Simulation summary

P-31m BaSb2O6(11-20) on I4/mmm Ba2ZrO4(001)
functional: r²SCAN+rVV10
work of separation per unit area: 1.04 J m⁻²
shortest interfacial contact distance: 1.96 Å
dipole-induced potential shift at the interface: 2.42 eV

Fm-3m CdF2(111) on R-3m CdCl2(0001)
functional: r²SCAN+rVV10
work of separation per unit area: 0.383 J m⁻²
shortest interfacial contact distance: 3.04 Å
dipole-induced potential shift at the interface: 0.722 eV